crystal & symmetry & system & functional & remark & result \\
\hline
Nb3Au2 & I4/mmm & Li substituting for Au, 1 in 10 & BLYP & doubtful: it includes the strain energy of another functional's geometry & energy of substitution -0.06 eV \\
PtTeSe$_{4}$ & P$\bar{1}$, No. 2 & nanosheet, 3 ML & r²SCAN+D3(BJ) & - & electron effective mass 0.41 m_e \\
cubic zirconium vanadate & Pa$\bar{3}$, No. 205 & zirconium-site iron, 1 of 4 replaced & DFT-r2SCAN & - & lattice parameter a 8.774 angstrom; average nearest-neighbor distance at the 6-coordinate dopant site 1.892 angstrom; change in cell volume per atom -4.634 % \\
ZrTa2C3 & C2/c & (010) surface, 9.6 Å film & DFT-HSE06 & doubtful: it includes the strain energy of another functional's geometry & surface energy γ 3.43 J/m^2 \\
Mg3Y2 & P4/mmm & (110) surface, 5.3 Å film & r²SCAN+D3(BJ)-ATM & - & theoretical band gap 0.00 eV \\
(100) Hf$_{2}$Ta$_{3}$VC$_{6}$ surface & C2/m, No. 12 & 14.1 Å thick film & HSE12s & - & theoretical band gap 0.00 eV \\
ordered SrRhGe$_{0.5}$Si$_{0.5}$ & P4mm, No. 99 & neutral strontium vacancy (next to 4 Rh and 4 Si), calculated in a cell of 24 atoms & PBEsol+DMFT & - & highest long-lived on-site d-electron moment in the paramagnetic (PM) phase 0.043 Bohr magnetons; max. instantaneous d moment 1.154 Bohr magnetons \\
TaIr$_{2}$Ga & - & slab model of the (100) surface, film thickness ca. 8 Å, Miller indices {110} referred to the underlying tetragonal lattice & DFT-PBEsol & - & work function φ 4.94 eV \\